Calculated properties

TaN (10-10) (P-6m2)/Ru (10-10) stack by r²SCAN+rVV10 => work of separation 3.29 J/m², shortest distance across 2.08 Å, contact potential 0.600 eV
Pnma LaYO3(110) on P-3m1 MgBr2(0001) by r²SCAN+rVV10 => work of separation 0.218 J/m², shortest distance across 3.27 Å, interface dipole -0.0181 eV
Ba<sub>2</sub>ZnN<sub>2</sub> (110)/Cu<sub>2</sub>O (110) stack by r²SCAN+rVV10 => work of separation 1.87 J/m², shortest distance across 1.86 Å, interface dipole -1.53 eV
bilayer of MnSiTe<sub>3</sub> by r²SCAN+rVV10 (remark: this method failed a lab check: work of separation) => work of separation 0.305 J/m²